- unsupported (111) nanosheet comprising 5 cationic layers of orthorhombic Pca21-ZrO2, bulk P along [001], H2O surface density of 2 per 46 Å² on each of the two faces: one-shot HSE06 on r2SCAN+rVV10 orbitals and geometries (remark: this method missed its lab check; it may have no barrier to the lower form; sensitive to the arrangement of H; only metastable; the k-mesh can miss a band edge) ionization energy from the bulk VBM at the positive polar surface 7.27 eV, bulk-referenced IP on the negative side of the polarization 8.55 eV
- free-standing rutile (P42/mnm) GeO2(110) slab with 4 cation layers, 2×1 cell, with 2 × (O replaced by 2 F) on each face per 36 Å² cell: r2SCAN+rVV10 (remark: not checked against measurements; the k-mesh can miss a band edge) IP (average of both sides) 9.75 eV, mean of the top- and bottom-surface EAs 7.06 eV, calculated band-gap energy (counting any surface states) 2.69 eV
- slab model of the tetragonal HfO2 (101) surface (P42/nmc, free-standing, 6 cation layers), Miller indices referred to a 3.6 × 3.6 × 5.2 Å cell, clean surfaces, 2 La substituting for Hf and 1 O vacancy per 45 Å² cell, dopants in the central layers: r2SCAN+rVV10 (remark: not checked against measurements; includes the doped film's leaving its phase; the k-mesh can miss a band edge) E_vac − E_VBM at the surface with the higher E_vac 6.91 eV, ionization energy of the surface with the lower vacuum level 6.43 eV, χ (face with higher E_vac) 2.61 eV, E_vac − E_CBM on the side where the vacuum level is lower 2.13 eV, calculated band-gap energy (counting any surface states) 4.30 eV
- a free-standing (101) film of 4 cation layers cut from anatase (I41/amd) TiO2, 2×1 cell, with 4 H2O taken up on each face per 39 Å² cell: one-shot HSE06 on r2SCAN+rVV10 orbitals and geometries (remark: this method missed its lab check; some molecules are loosely bound and turn easily; sensitive to the arrangement of H; the k-mesh can miss a band edge) ionization energy (IE) from the bulk VBM to the mean vacuum level of the two faces 8.31 eV
- freestanding (0001)-oriented film of wurtzite ZnO (P63mc, 3 cation layers thick), 2×2 cell, with 1 × (O²⁻ added on the positive face and O²⁻ taken off on the negative face) per 36 Å² cell: HSE06 on r2SCAN+rVV10 geometries (remark: not checked against measurements; the k-mesh can miss a band edge) ionization potential E_vac − E_VBM at the positively polarized surface 6.69 eV, ionization energy of the negative polar surface 6.79 eV, electron affinity (EA) on the face with positive polarisation charge 5.10 eV, E_vac − E_CBM at the negative polar face 5.20 eV, calculated band-gap energy (counting any surface states) 1.59 eV
- free-standing (101) slab of monoclinic (P21/c) Hf0.5Zr0.5O2 with 8 cation layers, clean surfaces, Hf and Zr occupying alternate lattice planes: one-shot HSE06 on r2SCAN+rVV10 orbitals and geometries (remark: not checked against measurements; the k-mesh can miss a band edge) IP (average of both sides) 7.08 eV, mean of the top- and bottom-surface EAs 1.38 eV, calculated band-gap energy (counting any surface states) 5.70 eV
- a free-standing (111) film of 5 cation layers cut from polar orthorhombic (Pca21) HfO2, polar axis c, with 1 × (O replaced by 2 F) on each face per 45 Å² cell: one-shot HSE06 on r2SCAN+rVV10 orbitals and geometries (remark: not checked against measurements; the k-mesh can miss a band edge) ionization potential E_vac − E_VBM at the positively polarized surface 6.61 eV, ionization energy of the negative polar surface 8.95 eV, electron affinity (EA) on the face with positive polarisation charge 2.27 eV, E_vac − E_CBM at the negative polar face 4.61 eV, calculated band-gap energy (counting any surface states) 4.34 eV
- freestanding MgO thin film with (100) surfaces and 8 cation layers derived from the Fm-3m rocksalt structure, 2×2 surface unit cell, area 35 Å², HCl adsorbed on both sides, 2 on each: r2SCAN+rVV10 (remark: not checked against measurements; sensitive to the arrangement of H; the k-mesh can miss a band edge) E_vac − E_VBM at the surface with the higher E_vac 8.71 eV, ionization energy of the surface with the lower vacuum level 7.07 eV, χ (face with higher E_vac) 4.41 eV, E_vac − E_CBM on the side where the vacuum level is lower 2.77 eV, calculated band-gap energy (counting any surface states) 4.30 eV
- freestanding (100)-oriented film of θ-phase Al2O3 (C2/m, 8 cation layers thick), pristine surface, indexed using lattice parameters 11.8, 2.9 and 5.6 Å: r2SCAN+rVV10 (remark: the same calculation in HSE06 missed its lab check; the k-mesh can miss a band edge) ionization energy (IE) from the bulk VBM to the mean vacuum level of the two faces 7.03 eV
- free-standing (110) film of 16 cation layers cut from zinc blende (F-43m) GaN, pristine surface, indexed using lattice parameters 4.5, 4.5 and 4.5 Å: one-shot HSE06 on r2SCAN+rVV10 orbitals and geometries (remark: this method missed its lab check; the k-mesh can miss a band edge) ionization energy (IE) from the bulk VBM to the mean vacuum level of the two faces 6.69 eV
- a free-standing (0001) film of 2 cation layers cut from wurtzite (P63mc) AlN, 2×2 cell, with 3 × (F⁻ added on the positive face and H⁺ added on the negative face) per 33 Å² cell: one-shot HSE06 on r2SCAN+rVV10 orbitals and geometries (remark: this method missed its lab check; sensitive to the arrangement of H; the k-mesh can miss a band edge) ionization energy from the bulk VBM at the positive polar surface 9.88 eV, bulk-referenced IP on the negative side of the polarization 5.47 eV
- a free-standing (110) film of 12 cation layers cut from cubic (fluorite, Fm-3m) CeO2, bare: r2SCAN+rVV10 (remark: not checked against measurements; the k-mesh can miss a band edge) IP (average of both sides) 5.09 eV, mean of the top- and bottom-surface EAs 3.31 eV, calculated band-gap energy (counting any surface states) 1.78 eV
- slab model of the tetragonal ZrO2 (101) surface (P42/nmc, free-standing, 6 cation layers), Miller indices referred to a 3.6 × 3.6 × 5.2 Å cell, clean surfaces, 2 Gd substituting for Zr and 1 O vacancy per 45 Å² cell, dopants in the central layers: r2SCAN+rVV10 (remark: not checked against measurements; the doped film is only metastable; the k-mesh can miss a band edge; 4f levels left out) E_vac − E_VBM at the surface with the higher E_vac 7.14 eV, ionization energy of the surface with the lower vacuum level 7.09 eV, χ (face with higher E_vac) 2.92 eV, E_vac − E_CBM on the side where the vacuum level is lower 2.87 eV, calculated band-gap energy (counting any surface states) 4.22 eV
- free-standing α-Ga2O3 in the corundum structure (R-3c, (01-12) slab, thickness = 3 cation layers), pristine surface, indexed using lattice parameters 5.0, 5.0 and 13.4 Å: r2SCAN+rVV10 (remark: not checked against measurements; the k-mesh can miss a band edge) E_vac − E_VBM at the surface with the higher E_vac 7.62 eV, ionization energy of the surface with the lower vacuum level 6.23 eV, χ (face with higher E_vac) 5.21 eV, E_vac − E_CBM on the side where the vacuum level is lower 3.82 eV, calculated band-gap energy (counting any surface states) 2.41 eV
- unsupported (100) nanosheet comprising 6 cationic layers of orthorhombic Pca21-HfO2, polar axis c, 1×2 cell, bare, doped with 1 Al for Hf and 1 interstitial H per 51 Å² cell, dopants in the second cation layer: one-shot HSE06 on r2SCAN+rVV10 orbitals and geometries (remark: not checked against measurements; includes a lasting rearrangement of the host; the k-mesh can miss a band edge) depth of the valence band maximum below the vacuum level of the face near the dopants 8.69 eV, ionization energy (IE) on the side opposite the dopants 8.45 eV, electron affinity (E_vac − EC), near-dopant face 3.14 eV, electron affinity (EA) at the face farther from the dopants 2.89 eV, calculated band-gap energy (counting any surface states) 5.55 eV